formula; symmetry; case; method; remark; result
short-circuited W(110)/wurtzite AlN(0001)/W(110) capacitor; -; 8 cation planes thick, bcc W strained to fit the film, abrupt single-domain model, polarized from bottom to top, with one N vacancy in the outermost layer at the bottom interface, one per 42 Å², neutral cell, planes counted from the interface that the polarization points away from; r2SCAN+rVV10; not checked against measurements; "g(E_F) for cation layer 1 0.022 per eV per cation; g(E_F) for cation layer 2 0.0010 per eV per cation; g(E_F) for cation layer 3 0.00011 per eV per cation; g(E_F) for cation layer 4 1.4e-05 per eV per cation; g(E_F) for cation layer 5 4.5e-05 per eV per cation; g(E_F) for cation layer 6 0.00056 per eV per cation"
otherwise bare GaN(10-10); -; reaction Cl* + H* → HCl(g) (recombinative desorption) at two top atoms that face each other across a trough (Ga-Cl and N-H), 1.32 nm² surface cell; r2SCAN+rVV10; "this method missed its lab check on barriers; no saddle was found"; activation energy 2.87 eV
monoclinic hafnium oxide; #14; carbon–tungsten complex (C_O–W_Hf), charge +1, spin 1/2, on the O site with 4 Hf at a mean 2.20 Å, about C1 symmetry, nucleus: O with 3 Hf at 2.03 to 2.14 Å, 2.9 Å from the atom with the most spin; PBEsol on HSE06 geometries; this charge is never the stable one; "isotropic ¹⁷O hyperfine constant A_iso -5.24 MHz; ¹⁷O dipolar hyperfine coupling T (A∥ = a_iso + 2T) -3.75 MHz; nuclear quadrupole coupling constant of ¹⁷O -0.52 MHz; Voronoi atomic spin population ρ 0.026 electrons"
interstitial oxygen in amorphous indium gallium zinc oxide (In:Ga:Zn = 1:3:6); -; where at net charge 0 the defect is a peroxide dumbbell, its two O ends bound to Zn at 1.96/1.98 Å and 2.01/2.07 Å respectively; r2SCAN meta-GGA; "a learned potential made the glass; not checked against measurements, and a related check on crystals missed; a single hole may be bound too weakly; one site in one model; includes a lasting rearrangement of the glass"; effective two-electron correlation energy (U_eff) 0.19 eV